According to r²SCAN+rVV10 and r²SCAN, Ga2TeSeS (space group Cc) has a maximum longitudinal piezoelectric coefficient e33* of 0.27 C/m², a maximum longitudinal piezoelectric strain coefficient of 5.0 pC/N, a highest piezoelectric d constant for shear deformation of 7.8 pC/N, a hydrostatic d coefficient magnitude of 3.5 pC/N, a max. longitudinal piezo voltage constant g of 63.1 mV m/N and a maximum k_t² of 1.2 %.

According to DFT (r2SCAN), BaGe₂O₇Zr (space group C2) has a maximum longitudinal piezoelectric coefficient e33* of 0.40 C/m², a maximum longitudinal piezoelectric strain coefficient of 4.9 pC/N, a highest piezoelectric d constant for shear deformation of 14.1 pC/N, a hydrostatic d coefficient magnitude of 3.3 pC/N, a max. longitudinal piezo voltage constant g of 36.0 mV m/N and a maximum k_t² of 1.1 %.

According to DFT (r2SCAN), O₂SeSr₂TeZn₂ (space group P3m1) has a maximum longitudinal piezoelectric coefficient e33* of 0.44 C/m², a maximum longitudinal piezoelectric strain coefficient of 6.4 pC/N, a highest piezoelectric d constant for shear deformation of 14.0 pC/N, a hydrostatic d coefficient magnitude of 2.1 pC/N, a max. longitudinal piezo voltage constant g of 63.5 mV m/N and a maximum k_t² of 2.0 %.

According to DFT (r2SCAN), La₂Zr₂O₇ (lanthanum zirconate) (space group Cmc2₁) has a maximum longitudinal piezoelectric coefficient e33* of 1.92 C/m², a max. longitudinal piezo voltage constant g of 47.9 mV m/N and a highest transverse thin-film piezoelectric coefficient e31,f of 3.99 C/m².

At the r²SCAN and HSE06 level, CaO₄Y (space group Cm) shows a maximum longitudinal piezoelectric coefficient e33* of 0.20 C/m², a maximum longitudinal piezoelectric strain coefficient of 2.5 pC/N, a highest piezoelectric d constant for shear deformation of 5.5 pC/N, a hydrostatic d coefficient magnitude of 0.5 pC/N, a max. longitudinal piezo voltage constant g of 33.6 mV m/N and a maximum k_t² of 0.4 %.

At the DFT (r2SCAN) level, P2Te2O9 (space group Cc) shows a maximum longitudinal piezoelectric coefficient e33* of 0.35 C/m², a maximum longitudinal piezoelectric strain coefficient of 6.2 pC/N, a highest piezoelectric d constant for shear deformation of 9.3 pC/N, a hydrostatic d coefficient magnitude of 4.2 pC/N, a max. longitudinal piezo voltage constant g of 48.9 mV m/N and a maximum k_t² of 1.4 %.

According to DFT (r2SCAN), Al₄Ba₃F₄O₁₆Sr₉ (space group P422) has a maximum longitudinal piezoelectric coefficient e33* of 0.00 C/m², a maximum longitudinal piezoelectric strain coefficient of 0.0 pC/N, a highest piezoelectric d constant for shear deformation of 0.9 pC/N, a hydrostatic d coefficient magnitude of 0.0 pC/N, a max. longitudinal piezo voltage constant g of 0.0 mV m/N and a maximum k_t² of 0.0 %.

At the DFT (r2SCAN) level, GaVO₄ (gallium vanadate) (space group I-4) shows a maximum longitudinal piezoelectric coefficient e33* of 0.26 C/m², a hydrostatic d coefficient magnitude of 0.0 pC/N, a maximum k_t² of 5.7 %, a maximum squared thickness-shear coupling factor of 10.7 %, a highest transverse thin-film piezoelectric coefficient e31,f of 0.41 C/m² and a maximum piezoelectric energy-harvesting figure of merit (FOM) of 3.4 GPa.

According to r²SCAN+rVV10 and r²SCAN, FIrS (space group P3m1) has a maximum longitudinal piezoelectric coefficient e33* of 0.19 C/m², a maximum longitudinal piezoelectric strain coefficient of 4.0 pC/N, a highest piezoelectric d constant for shear deformation of 11.7 pC/N, a hydrostatic d coefficient magnitude of 3.2 pC/N, a max. longitudinal piezo voltage constant g of 34.0 mV m/N and a maximum k_t² of 0.6 %.

According to r²SCAN+rVV10 and r²SCAN, ZnIn2Se4 (space group P-42m) has a maximum longitudinal piezoelectric coefficient e33* of 0.28 C/m², a maximum longitudinal piezoelectric strain coefficient of 4.4 pC/N, a highest piezoelectric d constant for shear deformation of 7.9 pC/N, a hydrostatic d coefficient magnitude of 0.0 pC/N, a max. longitudinal piezo voltage constant g of 46.7 mV m/N and a maximum k_t² of 1.0 %.

According to DFT (r2SCAN), Pb₅ZrTi₄O₁₅ (PZT 20/80) (space group Cmm2) has a maximum longitudinal piezoelectric coefficient e33* of 4.22 C/m², a maximum longitudinal piezoelectric strain coefficient of 100 pC/N, a highest piezoelectric d constant for shear deformation of 85.3 pC/N, a hydrostatic d coefficient magnitude of 62.7 pC/N, a max. longitudinal piezo voltage constant g of 237 mV m/N and a maximum k_t² of 49.2 %.

According to r²SCAN+rVV10 and r²SCAN, KLaGeSe4 (space group P21) has a maximum longitudinal piezoelectric coefficient e33* of 0.57 C/m², a maximum longitudinal piezoelectric strain coefficient of 12.2 pC/N, a highest piezoelectric d constant for shear deformation of 14.9 pC/N, a hydrostatic d coefficient magnitude of 7.1 pC/N, a max. longitudinal piezo voltage constant g of 100 mV m/N and a maximum k_t² of 5.3 %.

According to DFT (r2SCAN), LN-type zinc metastannate has a maximum longitudinal piezoelectric coefficient e33* of 0.85 C/m², a maximum longitudinal piezoelectric strain coefficient of 3.2 pC/N, a highest piezoelectric d constant for shear deformation of 5.8 pC/N, a hydrostatic d coefficient magnitude of 3.8 pC/N, a max. longitudinal piezo voltage constant g of 22.9 mV m/N and a maximum k_t² of 1.6 %.

According to r²SCAN+U and HSE06, CrMoO4 (space group I41md) has a maximum longitudinal piezoelectric coefficient e33* of 1.93 C/m², a maximum longitudinal piezoelectric strain coefficient of 6.0 pC/N, a highest piezoelectric d constant for shear deformation of 5.5 pC/N, a hydrostatic d coefficient magnitude of 2.9 pC/N, a max. longitudinal piezo voltage constant g of 37.1 mV m/N and a maximum k_t² of 5.7 %.

At the r²SCAN+U and HSE06 level, FeH₂O₆P₂Rb (space group P6₃mc) shows a maximum longitudinal piezoelectric coefficient e33* of 0.28 C/m², a maximum longitudinal piezoelectric strain coefficient of 7.8 pC/N, a highest piezoelectric d constant for shear deformation of 11.2 pC/N, a hydrostatic d coefficient magnitude of 6.4 pC/N, a max. longitudinal piezo voltage constant g of 163 mV m/N and a maximum k_t² of 4.2 %.

At the r²SCAN+rVV10 and r²SCAN level, Sr2CdAs2 (space group Cmc21) shows a maximum longitudinal piezoelectric coefficient e33* of 0.59 C/m², a maximum longitudinal piezoelectric strain coefficient of 18.2 pC/N, a highest piezoelectric d constant for shear deformation of 26.8 pC/N, a hydrostatic d coefficient magnitude of 4.2 pC/N, a max. longitudinal piezo voltage constant g of 118 mV m/N and a maximum k_t² of 4.3 %.

At the DFT (r2SCAN) level, Al₂TiO₅ (aluminum titanate) (space group Cmc2₁) shows a maximum longitudinal piezoelectric coefficient e33* of 0.14 C/m², a maximum longitudinal piezoelectric strain coefficient of 0.8 pC/N, a highest piezoelectric d constant for shear deformation of 5.6 pC/N, a hydrostatic d coefficient magnitude of 1.3 pC/N, a max. longitudinal piezo voltage constant g of 6.6 mV m/N and a maximum k_t² of 0.1 %.

According to r²SCAN+rVV10 and r²SCAN, OSe₃Te (space group P1) has a maximum longitudinal piezoelectric coefficient e33* of 1.29 C/m², a maximum longitudinal piezoelectric strain coefficient of 75.2 pC/N, a highest piezoelectric d constant for shear deformation of 130 pC/N, a hydrostatic d coefficient magnitude of 50.4 pC/N, a max. longitudinal piezo voltage constant g of 370 mV m/N and a maximum k_t² of 39.6 %.

At the DFT (r2SCAN) level, Bi₇O₁₈Ta₃ (space group P1) shows a maximum longitudinal piezoelectric coefficient e33* of 0.87 C/m², a maximum longitudinal piezoelectric strain coefficient of 11.7 pC/N, a highest piezoelectric d constant for shear deformation of 26.4 pC/N, a max. longitudinal piezo voltage constant g of 19.4 mV m/N, a maximum k_t² of 0.4 % and a highest transverse thin-film piezoelectric coefficient e31,f of 1.46 C/m².

At the DFT (r2SCAN) level, Na2PtF6 (space group P321) shows a maximum longitudinal piezoelectric coefficient e33* of 0.04 C/m², a maximum longitudinal piezoelectric strain coefficient of 1.5 pC/N, a highest piezoelectric d constant for shear deformation of 3.1 pC/N, a hydrostatic d coefficient magnitude of 0.0 pC/N, a max. longitudinal piezo voltage constant g of 39.8 mV m/N and a maximum k_t² of 0.1 %.

At the DFT (r2SCAN) level, Cu₂CdGeS₄ (copper cadmium germanium sulfide) (space group I-42m) shows a maximum longitudinal piezoelectric coefficient e33* of 0.27 C/m², a maximum longitudinal piezoelectric strain coefficient of 3.2 pC/N, a highest piezoelectric d constant for shear deformation of 6.7 pC/N, a hydrostatic d coefficient magnitude of 0.0 pC/N, a max. longitudinal piezo voltage constant g of 33.2 mV m/N and a maximum k_t² of 0.5 %.

At the r²SCAN+U and HSE06 level, Ca₂MnO₇V (space group Cm) shows a maximum longitudinal piezoelectric coefficient e33* of 0.79 C/m², a maximum longitudinal piezoelectric strain coefficient of 8.2 pC/N, a highest piezoelectric d constant for shear deformation of 10.1 pC/N, a hydrostatic d coefficient magnitude of 2.5 pC/N, a max. longitudinal piezo voltage constant g of 78.5 mV m/N and a maximum k_t² of 4.4 %.

At the r²SCAN+rVV10 and r²SCAN level, K2S2 (space group P-62m) shows a maximum longitudinal piezoelectric coefficient e33* of 0.05 C/m², a maximum longitudinal piezoelectric strain coefficient of 2.5 pC/N, a highest piezoelectric d constant for shear deformation of 5.0 pC/N, a hydrostatic d coefficient magnitude of 0.0 pC/N, a max. longitudinal piezo voltage constant g of 60.5 mV m/N and a maximum k_t² of 0.1 %.

At the DFT (r2SCAN) level, Cu₂Ga₂S₃Se (space group C2) shows a maximum longitudinal piezoelectric coefficient e33* of 0.10 C/m², a maximum longitudinal piezoelectric strain coefficient of 0.8 pC/N, a highest piezoelectric d constant for shear deformation of 1.3 pC/N, a hydrostatic d coefficient magnitude of 0.6 pC/N, a max. longitudinal piezo voltage constant g of 9.3 mV m/N and a maximum k_t² of 0.1 %.